Within DFT (LDA), full-Heusler Co2FeGe (remark: doubtful) is found to have a density of states within about 0.2 eV of the Fermi level of 0.909 states/eV per atom and a spin polarisation near the Fermi level of -54.12 %.

PtKS6I in P312, no. 149 (biaxially strained by +1.5% in the (10-10) plane, cell otherwise fixed) was studied in DFT-PBE, where its density of states within about 0.2 eV of the Fermi level equals 0.889 states/eV per atom.

Within DFT (LDA), IrWO6 in P4/mmm, no. 123 is found to have a density of states within about 0.2 eV of the Fermi level of 0.400 states/eV per atom.

Within DFT-PBE, Ti4CN3 in Pm-3m, no. 221 (under 10 GPa) is found to have a density of states within about 0.2 eV of the Fermi level of 0.352 states/eV per atom.

Within DFT-PBE, WCu in P4/mmm (-1% biaxial strain in the (001) plane) is found to have a density of states within about 0.2 eV of the Fermi level of 0.762 states/eV per atom, a mean Fermi velocity of 5.054 10⁵ m/s and an energy relative to the unstrained cell of 2.571 meV/atom.

Within revPBE+SOC, CaF2-type platinum dialuminide is found to have a density of states within about 0.2 eV of the Fermi level of 0.395 states/eV per atom and a mean Fermi velocity of 9.483 10⁵ m/s.

ordered Ta0.5Nb0.5C in P-6m2, no. 187 ((0001) plane strained biaxially by +0.75%) was studied in DFT-PBE, where its density of states within about 0.2 eV of the Fermi level equals 0.862 states/eV per atom, its energy relative to the unstrained cell equals 2.414 meV/atom and its mean in-plane stress, positive in tension equals 4.359 GPa.

Within DFT (LDA), WNbS2Se2 in P3m1 is found to have a density of states within about 0.2 eV of the Fermi level of 0.460 states/eV per atom.

CsCl-type AgCd was studied in DFT-PBEsol, where its density of states within about 0.2 eV of the Fermi level equals 0.250 states/eV per atom, its mean Fermi velocity equals 14.60 10⁵ m/s, its shear modulus (Hill average) equals 21.16 GPa, its Young's modulus (Hill average) equals 59.21 GPa, its elastic constant C11 equals 101.7 GPa and its elastic constant C12 equals 96.18 GPa.

Within DFT-r2SCAN, ZrCu in Cm, no. 8 is found to have a density of states within about 0.2 eV of the Fermi level of 0.890 states/eV per atom.

Within DFT-r2SCAN, ordered CdSe0.5Te0.5 in P-6m2, no. 187 (under 4.5 GPa) is found to have a density of states within about 0.2 eV of the Fermi level of 0.098 states/eV per atom.

Within PW91, Ir2CoSi6 in I4/mmm, no. 139 is found to have a density of states within about 0.2 eV of the Fermi level of 0.357 states/eV per atom.

Within DFT (LDA), In2GaNAs2 in Imm2 (+1.6% biaxial strain in the (010) plane) is found to have a density of states within about 0.2 eV of the Fermi level of 0.104 states/eV per atom, an energy relative to the unstrained cell of 4.626 meV/atom and a mean in-plane stress, positive in tension of 2.181 GPa.

AlCuPt in P3m1, no. 156 was studied in LDA (VWN), where its density of states within about 0.2 eV of the Fermi level equals 0.439 states/eV per atom.

Ta2Ti4CN in P-3m1, no. 164 was studied in PBEsol+SOC, where its density of states within about 0.2 eV of the Fermi level equals 1.026 states/eV per atom.

rock-salt ZrN in Fm-3m was studied in DFT (LDA), where its density of states within about 0.2 eV of the Fermi level equals 0.317 states/eV per atom and its mean Fermi velocity equals 10.59 10⁵ m/s.

Within DFT (LDA), Ge2SbAuTe5 in P3m1, no. 156 is found to have a density of states within about 0.2 eV of the Fermi level of 0.665 states/eV per atom.

CrVS4 in P-6m2 (+1.5% biaxial strain in the (0001) plane) was studied in DFT (LDA), where its density of states within about 0.2 eV of the Fermi level equals 0.492 states/eV per atom and its largest spin moment on one atom equals 0.000 μB.

Within DFT-r2SCAN, Pd3Cu in Cmmm is found to have a density of states within about 0.2 eV of the Fermi level of 1.026 states/eV per atom.

Within DFT (LDA), TaBiS2Se2 in P3m1, no. 156 is found to have a density of states within about 0.2 eV of the Fermi level of 0.676 states/eV per atom.

Within DFT-PBE, Fe2SeTe in P-6m2 is found to have a density of states within about 0.2 eV of the Fermi level of 1.086 states/eV per atom, a mean Fermi velocity of 2.738 10⁵ m/s, a spin polarisation near the Fermi level of -44.50 % and a largest spin moment on one atom of 2.233 μB.

Within DFT-r2SCAN, PtGe in I-4m2 is found to have a density of states within about 0.2 eV of the Fermi level of 0.489 states/eV per atom.

Within DFT-PBEsol, Ni6GeSi in P4/mmm (-2.4% biaxial strain in the (001) plane) (remark: doubtful) is found to have a density of states within about 0.2 eV of the Fermi level of 0.429 states/eV per atom.

Al4Ir2Ru2Mo in P3m1, no. 156 (uniaxially strained by +3% along [0001]) was studied in DFT (LDA), where its density of states within about 0.2 eV of the Fermi level equals 0.688 states/eV per atom, its energy relative to the unstrained cell equals 4.430 meV/atom and its uniaxial stress, positive in tension equals 3.028 GPa.

FeCoPdNi in Pmmm was studied in revPBE, where its density of states within about 0.2 eV of the Fermi level equals 0.678 states/eV per atom, its mean Fermi velocity equals 3.718 10⁵ m/s, its spin polarisation near the Fermi level equals -55.50 % and its largest spin moment on one atom equals 2.924 μB.

GaTi6As in P-6m2, no. 187 ((0001) plane strained biaxially by -2%) was studied in DFT-PBEsol, where its density of states within about 0.2 eV of the Fermi level equals 0.898 states/eV per atom and its mean in-plane stress, positive in tension equals -5.575 GPa.

Within WC, AlCuIrCo in I-4m2, no. 119 is found to have a density of states within about 0.2 eV of the Fermi level of 0.972 states/eV per atom, a mean Fermi velocity of 2.541 10⁵ m/s, a spin polarisation near the Fermi level of -38.66 % and a largest spin moment on one atom of 1.293 μB.

Within DFT-PBE, Hf5C2N3 in R-3m, no. 166 ((0001) plane strained biaxially by -3%) is found to have a density of states within about 0.2 eV of the Fermi level of 0.231 states/eV per atom, an energy relative to the unstrained cell of 38.59 meV/atom and a mean in-plane stress, positive in tension of -17.48 GPa.

Within PBE+D3, AlCu in Pm-3m is found to have a density of states within about 0.2 eV of the Fermi level of 0.318 states/eV per atom and a mean Fermi velocity of 9.126 10⁵ m/s.

CrTa2C3 in Immm, no. 71 was studied in DFT-PBEsol, where its density of states within about 0.2 eV of the Fermi level equals 0.383 states/eV per atom, its spin polarisation near the Fermi level equals 19.42 % and its largest spin moment on one atom equals 1.783 μB.

Al2Zr3Hf3N2 in Amm2, no. 38 was studied in DFT-PBEsol, where its density of states within about 0.2 eV of the Fermi level equals 0.523 states/eV per atom.

SnHfTe4 in P-4m2, no. 115 was studied in DFT-PBE, where its density of states within about 0.2 eV of the Fermi level equals 0.504 states/eV per atom.